Simulation summary

Task: estimate the DFT-PBE result for ordered K0.5Li0.5TaO3 [R3] (+2.4% biaxial strain in the (0001) plane).
Answer: out-of-plane strain ε_⊥ for the (0001) orientation -1.697 %

Task: estimate the DFT-PBEsol result for BiMn2SbO6 [R3] (+0.75% biaxial strain in the (0001) plane).
Answer: out-of-plane strain ε_⊥ for the (0001) orientation -0.628 %